- Na<sub>2</sub>WO<sub>4</sub> (sodium wolframate) (space group #227): r2SCAN meta-GGA heat of formation -2.34 eV/atom; vs experiment: formation enthalpy = -2.291 eV/atom
- Zr<sub>4</sub>CuO<sub>2</sub> (space group #194): r2SCAN meta-GGA heat of formation -1.53 eV/atom
- Ti<sub>8</sub>V<sub>15</sub>O<sub>52</sub>(AsO<sub>4</sub>) (space group #146): r2SCAN meta-GGA heat of formation -2.70 eV/atom
- Na<sub>2</sub>MnAs<sub>2</sub> (space group #72): r2SCAN meta-GGA heat of formation -0.46 eV/atom
- ScTa<sub>2</sub>C<sub>3</sub> (space group #71): r2SCAN meta-GGA heat of formation -0.83 eV/atom
- NdZnPO (space group #166): r2SCAN+rVV10 heat of formation -2.05 eV/atom
- cadmium thiogallate (CdGa<sub>2</sub>S<sub>4</sub>): HSE06 hybrid DFT heat of formation -0.82 eV/atom
- Ni18MnO20 (space group I4/mmm): r2SCAN+U heat of formation -1.28 eV/atom
- cubic antiperovskite manganese copper nitride: r2SCAN meta-GGA heat of formation -0.32 eV/atom
- SrMn<sub>3</sub>(PO<sub>4</sub>)<sub>3</sub> (space group #74): r2SCAN+U heat of formation -2.61 eV/atom
- Sc2V3O8 (space group C2/m): HSE06 hybrid DFT heat of formation -3.10 eV/atom
- LiWCl<sub>6</sub> (space group #146): r2SCAN meta-GGA heat of formation -1.31 eV/atom